Calculated properties

elpasolite Cs2KCrF6 by the calculation of magnetocrystalline anisotropy (cubic symmetry alone, to second order) -> magnetic anisotropy constant K (r²SCAN, self-consistent) 0.00 MJ/m³, E_MCA per magnetic atom (self-consistent r2SCAN+SOC) 0.000 meV
TiNiP in Pnma by r2SCAN+rVV10, from the elastic constants -> longitudinal elastic wave velocity of the polycrystalline aggregate 7.54 km s⁻¹, S-wave velocity VS of the polycrystalline aggregate 4.18 km s⁻¹, Debye temperature (TD) derived from the elastic tensor 601 K
K2SnGeF6 in Pm, #6 by HSE06 -> computed VBM–CBM gap 4.9 eV
Ba3In2P4 in C2/c by PBE -> computed VBM–CBM gap 1.2 eV
CuMnTe2 in Pna21 by r²SCAN -> density 5.58 g/cm^3, cohesion energy 3.20 eV atom⁻¹, density of states at the Fermi energy 0.368 per eV per atom
Rh2O3 in C2/m, #12 by r²SCAN -> formation energy -0.7 eV atom⁻¹; vs expt.: Rh2O3 (phase not stated): formation enthalpy -0.7939 eV/atom (298 K)
Nb2Rh6B in R-3m, #166 by r²SCAN -> magnetic moment per atom 0.0 Bohr magnetons per atom
Co3F8 in C2/m, #12 by r2SCAN+U -> density 4.15 g/cm^3, E_hull (compound itself excluded from the hull) 29 meV/atom
RaMgI4 in I41/a, #88 by HSEsol -> computed VBM–CBM gap 4.3 eV
ThOs2Si2 in I4/mmm, #139 by r2SCAN+rVV10 -> formation energy -0.8 eV atom⁻¹
LaNiAs in P-6m2, #187 by PBE -> density 7.26 g/cm^3, E_hull (compound itself excluded from the hull) 12 meV/atom, cohesion energy 5.05 eV atom⁻¹, density of states at the Fermi energy 0.48 per eV per atom
AuAsTe in Pca21 by optB88-vdW -> formation energy 0.0 eV atom⁻¹
Ba3TiTc2O9 in P63/mmc, #194 by r²SCAN -> computed VBM–CBM gap 1.0 eV
SiHS in R-3, #148 by HSE06 -> computed minimum direct energy gap 4.23 eV
Ca2FeN2 in C2/m, #12 by PBE -> density 3.48 g/cm^3, E_hull (compound itself excluded from the hull) -1 meV/atom, cohesion energy 4.59 eV atom⁻¹
monoclinic LiYO2 by HSE06 -> computed VBM–CBM gap 5.8 eV
KYTa2O7 in I-4m2 by HSE06 -> computed VBM–CBM gap 3.7 eV
CoI2 in I-42d by r2SCAN+rVV10 -> magnetic moment per atom 0.0 Bohr magnetons per atom
LiSnTe2 in R-3m, #166 by r²SCAN -> cell volume per atom 28 Å3/atom
ScMg2Si2 in P4/mmm, #123 by r²SCAN -> shear modulus 28 GPa, Young's modulus 75 GPa
GaAsO4 in Imma, #74, spin-paired calculation by r2SCAN+U -> formation energy -1.6 eV atom⁻¹; vs expt.: GaAsO4 (P3121): formation enthalpy -240.6 kcal/mol (298 K)
LiBC4N4 in P-43m, #215 by PBE -> magnetic moment per atom 0.0 Bohr magnetons per atom
WSb2O6 in P21/c, #14 by r2SCANh -> magnetic moment per atom 0.0 Bohr magnetons per atom
ScTiN2 in R-3m, #166 by r²SCAN -> formation energy -2.0 eV atom⁻¹